Computed values

Compound & Space group & System & Functional & Remark & Result \\
\hline
hcp Ru(0001) / 4 atomic planes of Mo2N (fcc metal with ordered N in half of its octahedral holes)(001) / hcp Ru(0001) junction & - & listed from the bottom up, matched at 17:6:17 surface cells, strained by up to 2.3%, each crystal's close-packed rows turned from the last one's by 4° then 4° & r2SCAN + Landauer transport & this method missed its lab check on sharp joins of pure metals; an idealized interface & ASR (area-specific resistance) 2.08 fΩ m²; 1 − T̄ (T̄ = mean electron transmission probability) 77.9 %; ballistic Landauer conductance per unit area 0.3737 ×10¹⁵ S/m² \\
isolated neutral Sr–Hf atom pair & - & lowest electronic state found & scalar-relativistic r2SCAN & - & energy separation of the two lowest-lying electronic configurations found at an internuclear distance of 1.1 Å 0.84 eV; energy separation of the two lowest-lying electronic configurations found at an internuclear distance of 1.2 Å 0.02 eV; energy separation of the two lowest-lying electronic configurations found at an internuclear distance of 1.3 Å 0.48 eV; energy separation of the two lowest-lying electronic configurations found at an internuclear distance of 1.4 Å 0.78 eV; energy separation of the two lowest-lying electronic configurations found at an internuclear distance of 1.5 Å 0.76 eV; energy separation of the two lowest-lying electronic configurations found at an internuclear distance of 1.6 Å 0.66 eV \\
monoclinic HfO2 & P21/c & Y on Hf's site, net spin 2 μB at charge +1 and 1 μB at charge 0 & HISS & the same atoms are lower as another defect; such values missed their lab check & vertical emission energy for radiative capture of an electron by the defect in charge state +1 4.51 eV \\
In-Ga-Zn oxide (amorphous, 4:1:1 metal atomic ratio) & - & In atom (bonded to 6 O; 2.69 Å from the defect) at interstitial H (charge +1; as a hydroxyl; nearest metals In at 2.4 Å, In at 2.6 Å, In at 2.7 Å, Zn at 2.7 Å and In at 3.1 Å) & r²SCAN & not checked against measurements; a learned potential made the glass; without the cell's charged background, about 0.2 eV higher per unit of positive charge; with the core hole its sign may differ & initial-state In 1s core-level binding energy shift relative to the In average in the defect-free film -0.11 eV; In 1s BE shift (initial state only, same atom, defective minus pristine) 0.27 eV \\
CH$_{3}$OH(a) → CH$_{3}$(a) + OH(a) on fluorine-precovered molybdenum (110) at 10.7 F nm⁻² & - & 1.12 nm² cell & rev-vdW-DF2 & not checked against measurements; the layer rearranges into a lower form than its reference; the layer has a lower arrangement that the search missed & reaction energy with each species adsorbed separately -1.37 eV \\
hydroxyl-covered hexagonal La$_{2}$O$_{3}$(0001) bearing 10.0 OH groups per square nanometer & - & C atom (in C2H5S; bonded to 2 H, C and S) of reacted EtSH (split into C2H5S (on La) and H (on O)), coverage 0.83 per nm² & PBEsol ΔSCF on r2SCAN+rVV10 geometries & not checked against measurements; one of several forms of this termination; the surface is metastable, as it has a lower form; other products may be lower; a little less sure, as it converged slowly & core-level C 1s binding-energy shift (relative to C bonded to 2 H, C and S in gaseous EtSH) -2.49 eV \\
low-density a-InGaZnO$_{4}$ (ρ = 4.75 g/cm³) & - & Zn atom (bonded to 4 O; 3.54 Å from the defect) at an O vacancy holding one H (charge +1; as H on metal; the missing O was bonded to 2 In, 1 Ga and 1 Zn; nearest metals Zn at 2.1 Å, Ga at 2.2 Å, In at 2.6 Å, In at 2.7 Å and Ga at 3.3 Å) & LAK on r2SCAN geometries & such values missed their lab check; a learned potential made the glass & ⁶⁷Zn C_Q 35.5 MHz \\
amorphous In-Ga oxide (In:Ga = 1:5) & - & O atom (bonded to 1 In and 2 Ga; 3.51 Å from the defect) at an O vacancy (charge +2; the missing O was bonded to 3 Ga; nearest metals Ga at 1.7 Å, Ga at 2.1 Å, Ga at 2.2 Å, Ga at 2.4 Å and Ga at 3.2 Å) & HSE06 on r2SCAN geometries & such values missed their lab check; a learned potential made the glass & ¹⁷O C_Q 5.77 MHz \\